formula & symmetry & system & method & remark & result \\
\hline
α-cristobalite SiO2(101) with 4.9 single silanols per nm² & - & reaction O-Ga(NMe2)2* + NH3 → O-Ga(NH2)(NMe2)* + HNMe2 (co-reactant's ligand exchange; following O-H* + Ga(NMe2)3 → O-Ga(NMe2)2* + HNMe2; the grafted Ga is bonded to one O and one OH of the surface), 1.63 nm² cell & HSE06-D3(BJ)//r2SCAN+rVV10 & not checked against measurements & reaction energy after byproduct desorption, relative to the separated reactants 0.45 eV; ΔE_rxn (separated reactants → separated products, best site found) -0.01 eV; E(adsorbed products before desorption) − E(separated reactants) -0.93 eV; energy cost of releasing the product molecule from the surface into the gas phase 1.37 eV \\
amorphous In-Zn-O with In:Zn = 2:1 & - & O atom (bonded to 3 In and 1 Zn; 3.81 Å from the defect) at interstitial H (charge +1; as a hydroxyl; nearest metals Zn at 2.4 Å, In at 2.6 Å, In at 2.8 Å, In at 2.8 Å and In at 3.4 Å) & r²SCAN & such values missed their lab check; a learned potential made the glass; includes a lasting rearrangement of the glass & C_Q (e²qQ/h) of ¹⁷O 1.66 MHz; η_Q 0.72 \\
near-interface C_O plus H in an a-HfO2/a-InGaZn4O7 stack & - & 0.2 Å into the amorphous HfO2 from interface 1 & HISS & one site in one model; one charge is only metastable; the passivant doesn't stay bonded at the defect; includes a wider rearrangement of the stack; its depth differs with its charge; the same calculation in HSE06 missed its lab check & thermodynamic charge-state transition energy (+1/0) measured from the valence band top of amorphous InGaZn4O7 4.43 eV \\
α-aluminum oxide & - & complex formed by a calcium-on-aluminum substitution and a chlorine-on-oxygen substitution, charge +1, spin 1/2, about C1 symmetry, nucleus: Al with 6 O at 1.85 to 1.97 Å, 1.87 Å from the atom with the most spin & PBEsol on HSE06 geometries & the sign means little, as η is near 1 & ²⁷Al quadrupolar coupling constant -1.46 MHz \\
amorphous Ga-Zn-O with Ga:Zn = 1:1 & - & O atom (neighbours Zn at 1.98 Å (which has 4 O), Zn at 1.98 Å (4 O), Zn at 2.01 Å (4 O), Zn at 2.03 Å (4 O); 2.69 Å from the defect) at an O vacancy (charge +2; the missing O was bonded to 1 Ga and 2 Zn; nearest metals Zn at 1.9 Å, Ga at 2.4 Å, Zn at 2.4 Å, Ga at 2.7 Å and Zn at 2.8 Å), 1 eV broadening, energy scale calibrated to ZnO's measured peak & LAK with a full core hole on r2SCAN geometries & such values missed their lab check; a learned potential made the glass & O K-edge XANES onset energy at σ = 0.25 Mb 531.99 eV; centroid energy of the O K-edge absorption spectrum between 528 and 548 eV 538.44 eV; O K-edge XAS peak position (1st of 3 peaks) 533.7 eV; O K-edge XAS peak position (peak 2 of 3) 538.7 eV; O K-edge absorption peak energy (3rd of 3 peaks) 543.7 eV \\
molybdenum mononitride & #62 & dissolved Cd, rich limits set by the pure elements or spontaneous vacancies, ignoring other compounds & RPBE on r2SCAN geometries & not checked against measurements; the perfect host can distort, which makes this less sure; this route is in doubt & Q_int (equilibrium, Mo-rich, from the most stable site) 9.70 eV; Q_int (equilibrium, N-rich, from the most stable site) 10.14 eV \\
BAs & F-43m & interstitial Li at the B core of the 90° Shockley partial, Burgers vector 1/6⟨112⟩, line along ⟨110⟩, glide plane (111), core structure: glide set, with the double-period reconstruction, one defect per 13.5 Å of line & dielectric-dependent r2SCAN hybrid on r2SCAN geometries & the same calculation in r2SCAN missed its lab check in Si; includes the potential of a charged line, which depends on the cell & dislocation binding energy of the defect with charge +1, positive if attractive 1.05 eV \\
vapor-phase reaction of (acetylacetonato)(1,5-cyclooctadiene)iridium with SiH2Cl2 yielding IrH(SiHCl2)(acac)(cod) & - & acac: acetylacetonate, cod: 1,5-cyclooctadiene & transition-state theory with Eckart tunneling on r2SCAN-D4//ωB97X-D3(BJ) & the same calculation in ωB97M-V missed its lab check on rates; overstated, as the saddle lies below the reactants; may be far slower at low pressure & decadic logarithm of the reaction rate constant in cm³ per molecule per second at 100 °C in the high-pressure limit -16.3; decadic logarithm of the reaction rate constant in cm³ per molecule per second at 200 °C in the high-pressure limit -16.2; decadic logarithm of the reaction rate constant in cm³ per molecule per second at 300 °C in the high-pressure limit -16.1; decadic logarithm of the reaction rate constant in cm³ per molecule per second at 400 °C in the high-pressure limit -16.1 \\
SiCl4* → SiCl3* + Cl* elementary reaction on Si-terminated ZrSi2 ((021) facet, axes c < a < b) & - & - & optB88-vdW//rev-vdW-DF2 & the same calculation in rev-vdW-DF2 missed its lab check; DFT didn't follow the whole path & transition-state energy relative to the adsorbed reactant 0.33 eV; transition-state energy relative to the gas-phase reactant -0.15 eV \\
the aqueous equilibrium [Ru(HSO4)(H2O)5]⁺ ⇌ [Ru(SO4)(H2O)5] + H⁺ & - & ligand, in any protonation state: sulfate & r2SCAN-D4/SMD//B3LYP-D4 with 12 explicit outer waters & the same calculation in ωB97M-V/SMD missed its lab check; the method's mean absolute error on like measurements is 2.6 log units & pK_a at 25 °C -1.9 \\
amorphous In-Ga oxide (In:Ga = 1:5) & - & Ga atom (bonded to 4 O; to 5 O without the defect; 2.24 Å from the defect) at an O vacancy holding one H (charge +1; as H on metal; the missing O was bonded to 3 Ga; nearest metals Ga at 2.0 Å, Ga at 2.1 Å, Ga at 2.2 Å, In at 3.5 Å and In at 3.7 Å) & r²SCAN & not checked against measurements; a learned potential made the glass; without the cell's charged background, about 0.2 eV higher per unit of positive charge; with the core hole its sign may differ & initial-state ΔBE(Ga 1s) vs. the Ga mean in the defect-free film 0.34 eV; defect-induced initial-state shift in the Ga 1s binding energy of the same atom 0.29 eV \\
β-Si3N4(0001) with 6.0 NH2 and 6.0 NH per nm² & - & band of the antisymmetric N-H stretch of hydrogen-bonded NH2 bonded to Si (one mode per cell) at the reacting site after the step N-H* + RuCp2 → N-Ru(C5H5)* + CpH, 1.5 nm² cell & GGA-PBEsol & not checked against measurements; the product may have lower forms & IR band intensity per simulation cell (electric field along the surface normal) 36 km/mol \\
an O vacancy near the interface of SiO2 on relaxed Si0.75Ge0.25(001) & - & 3.1 Å into the amorphous SiO2 from interface 1, at a site bonded to 2 Si & TASK & one site in one model; one charge is only metastable; the same calculation in HSE06 missed its lab check & defect transition level (+1/0) above E_V of Si0.75Ge0.25 -2.66 eV \\
isolated slab with 5 metal-atom layers built from bulk non-polar Pbcn Hf0.5Zr0.5O2 in the (111) orientation & - & indexed on a 4.9 × 5.7 × 5.2 Å cell, Hf and Zr in alternate planes, with 2 × (O replaced by NH) on each face per 48 Å² cell & one-shot HSE06 on r2SCAN+rVV10 orbitals and geometries & not checked against measurements; the bare film is only metastable; it may have no barrier to the lower form; only metastable & ΔE per O → NH substitution vs. the bare slab (NH3 in, H2O out, negative if favorable) 1.177 eV \\
outward F diffusion at Pd(111) & - & 1.7 F atoms/nm², from its most stable site 2.15 to 4.3 Å deep to that on the surface & BEEF-vdW on rescaled rev-vdW-DF2 geometries & not checked against measurements; a host atom moved far off its site; the saddle leads to a state with a displaced host atom & zero-point-exclusive overall barrier height 0.53 eV \\
aqueous [Ge(H2PO4)(H2O)3]⁺ & - & seesaw, singlet, ligand bound by 1 phosphoryl O, protonated at phosphoryl O ×2; ligand, in any protonation state: phosphate & ωB97M-V/SMD//B3LYP-D4 with no outer waters & - & Wiberg bond order of the Ge–O bond to the ligand's phosphoryl group 0.65; smallest WBI between Ge and a coordinated water molecule 0.14; WBI_max(Ge–OH₂) 0.48 \\
gas-phase ligand-exchange reaction InH2(CH3) + AlH3 → InH3 + AlH2(CH3) & - & - & ωB97X-D3(BJ) & - & reacting In-C bond length in reactant 1 2.14 Å; Mayer bond order of the first reactant's reacting indium–carbon bond 1.02; net charge on the In atom in reactant 1 by Hirshfeld partitioning 0.50 e; second reactant's reacting Al–H bond length 1.59 Å; Mayer bond order in reactant 2 of the Al–H bond involved in the reaction 0.95; aluminum partial charge in reactant 2 (Hirshfeld scheme) 0.49 e \\
reaction Al(C2H5)* + H* → Al* + C2H6* on Al/Cu-terminated θ-CuAl2(101) & - & - & r2SCAN+rVV10//rev-vdW-DF2 & this method puts whole depositions too far uphill & reaction energy with each species adsorbed separately 0.05 eV \\
Si-Ge bond breaking by HF(aq) in SiGe modeled as a SiH2(GeH3)-GeH3 cluster & - & no further explicit waters, etchant at 1 mol/L, direct path with no adduct & ωB97M-V/SMD//B3LYP-D4 & this method missed its lab check; ωB97M-V's barriers for Ge and SiGe are far above those from measured etch rates & maximum Gibbs energy rise from the reactants or any minimum to a later transition state at 25 °C 187.9 kJ mol⁻¹; log10 of the pseudo-first-order Eyring rate constant per bond in s⁻¹ at 25 °C and 1 mol/L etchant -20.1; log_10 of the per-bond second-order Eyring rate constant (M⁻¹ s⁻¹) at 25 °C in the dilute limit -20.1 \\
fluorine interstitial (F_i) in low-density amorphous InGaZnO4, density 4.75 g/cc & - & mean over sites & HSE06 (relaxed in HSE06) + transition-state theory with r2SCAN prefactors & a learned potential made the glass; not checked against measurements; a lower hop is often missed; one hop doesn't show how mobile it is; leaves out hops that are too fast for the theory, which lowers the mean & log10 of the F hopping rate in s⁻¹ over the lowest barrier, charge state -1, at 100 °C 0.5; log10 of the F hopping rate in s⁻¹ over the lowest barrier, charge state -1, at 250 °C 4.0; log10 of the F hopping rate in s⁻¹ over the lowest barrier, charge state -1, at 400 °C 6.0 \\
4H-silicon carbide & - & platinum at an interstitial site, 4H polytype, charge +1, spin 1/2, about C1 symmetry, nucleus: C with 4 Si at 1.85 to 1.91 Å, 2.68 Å from the atom with the most spin & DD-PBE0 on HSE06 geometries & - & carbon-13 contact hyperfine coupling 12.6 MHz; dipolar part of the ¹³C hyperfine interaction, (A∥ − A_iso)/2 2.16 MHz; spin-up minus spin-down electron count in the atom's Voronoi cell 0.018 electrons \\
(2×2) phase of fcc-site O on Ir(111) at 1/4 ML coverage & - & Br atom (bonded to Ti) of intact adsorbed TiBr4, coverage 0.98 per nm² & r2SCAN ΔSCF on r2SCAN+rVV10 geometries & its lab check passed, but had no case like this; at best metastable, as a reacted form is lower; a bond of the surface opens & BE(Br 3d5/2) relative to the Fermi edge with single-line experimental calibration 68.37 eV \\
gaseous WH((CH3)3CN)2(N(CH3)2) & - & - & ωB97X-D3(BJ) & - & total dipole moment 2.24 D \\
MgSiO3 with an amorphous structure & - & reaction Si-O + HCl → Si-Cl + H-O of one molecule with one Si-O bond, at one 1.73 Å bond picked as typical, with the attacked Si bonded to 4 O, and the leaving O to 2 Si and 1 Mg at angles of 120° and 132° to the bond & r2SCAN on r2SCAN+rVV10 geometries & the same calculation in r2SCAN+rVV10 missed its lab check on reaction energies; a learned potential made the glass; other bonds change too; the search is unsure in glasses with a metal; the molecule falls apart with no barrier & product-state energy with the free molecule plus empty glass as the zero of energy (negative = more stable) 1.14 eV \\
a-InGaZnO (In:Ga:Zn = 1:1:4) & - & O atom (bonded to 1 Ga and 2 Zn at 1.85 to 1.93 Å), defect-free, quenched sample 5 & LAK on r2SCAN geometries & such values missed their lab check; a learned potential made the glass & C_Q (e²qQ/h) of ¹⁷O 3.91 MHz \\
Na2Si2O5 with an amorphous structure & - & reaction Na-O + H2 → Na-H + H-O of one molecule with one Na-O bond, at one 2.23 Å bond picked as typical, with the attacked Na bonded to 5 O, and the leaving O to 1 Si and 3 Na at angles of 97°, 97° and 134° to the bond & transition-state theory on r2SCAN+rVV10 & not checked against measurements; a learned potential made the glass; other bonds change too; the attacked bond doesn't fully break; no tunnelling or back reaction & log₁₀(k_0/s⁻¹) at 25 °C, with the zero-point term absorbed into the prefactor k_0 12.4; log₁₀(k_0/s⁻¹) at 400 °C, with the zero-point term absorbed into the prefactor k_0 12.4; log₁₀(k_0/s⁻¹) at 900 °C, with the zero-point term absorbed into the prefactor k_0 12.4 \\
C & Fd-3m & Be on C's site next to Be on C's site, in its lowest form at each charge & HSE & - & minimum principal component of the elastic dipole tensor for q = 0 (positive = expansive) 1.4 eV; middle principal value of the elastic dipole tensor P_ij at q = 0 (positive = expands the crystal) 25.1 eV; maximum eigenvalue of the elastic dipole tensor P_ij for q = 0 (positive = expansive) 25.1 eV \\
rutile germania & - & rhodium-on-germanium substitution, charge +1, spin 1, about D2h symmetry, nucleus: O with 3 Ge at 1.88 to 1.91 Å, 3.45 Å from the atom with the most spin, mean of 4 alike & r2SCAN on HSE06 geometries & in a test radical the isotropic part was over 25% off the all-electron value & ¹⁷O isotropic hyperfine coupling constant -2.10 MHz; uniaxial hyperfine constant b of the oxygen-17 nucleus (A∥ = a + 2b) -0.57 MHz \\
ZrCl3 + GeH3Cl abstraction channel of the gas-phase ZrCl4 + GeH3 reaction & - & - & transition-state theory with Eckart tunneling on ωB97M-V//ωB97X-D3(BJ) & not checked against measurements & decadic logarithm of the reaction rate constant in cm³ per molecule per second at 100 °C in the high-pressure limit -19.6; decadic logarithm of the reaction rate constant in cm³ per molecule per second at 200 °C in the high-pressure limit -18.3; decadic logarithm of the reaction rate constant in cm³ per molecule per second at 300 °C in the high-pressure limit -17.3; decadic logarithm of the reaction rate constant in cm³ per molecule per second at 400 °C in the high-pressure limit -16.7 \\
tantalum hemicarbide & #164 & fluorine diffusing interstitially, in the fastest direction, within the (001) plane, under 1 bar each of HF and H2, as if the solution stayed dilute and no compound formed & RPBE + harmonic transition-state theory on rescaled r2SCAN geometries and vibrations & not checked against measurements; one saddle of the network is mostly a move of host atoms, with an assumed prefactor & log10 permeability in atoms/(m·s) at 100 °C -36.1; log10 permeability in atoms/(m·s) at 400 °C -12.3; log10 permeability in atoms/(m·s) at 800 °C -1.2 \\
reaction Ru(CH2CHCHCH2)(PhEt)* → Ru(cyclo[C(CH2CH2)CHCHCHCHCH])(CH2CHCHCH2)* + H* on Ru(10-15) precovered with 1.2 PhEt per nm² & - & 1.69 nm² cell, PhEt: ethylbenzene & rev-vdW-DF2 & this method missed its lab check on clean surfaces' barriers; an adsorbate's ring lies on the surface, and has nearly left its metal; the barrier may be too high, as the path starts above the reactants' lowest state & transition-state energy relative to the adsorbed reactant 0.96 eV \\
the gas-phase silylation IrCl3 + SiHCl3 → Ir(SiCl3)Cl2 + HCl & - & - & transition-state theory with Eckart tunneling on PBE0-D3(BJ)//ωB97X-D3(BJ) & not checked against measurements; overstated, as the saddle lies below the reactants; strong spin-orbit coupling is left out & decadic logarithm of the reaction rate constant in cm³ per molecule per second at 100 °C in the high-pressure limit -9.6; decadic logarithm of the reaction rate constant in cm³ per molecule per second at 200 °C in the high-pressure limit -9.6; decadic logarithm of the reaction rate constant in cm³ per molecule per second at 300 °C in the high-pressure limit -9.9; decadic logarithm of the reaction rate constant in cm³ per molecule per second at 400 °C in the high-pressure limit -10.5 \\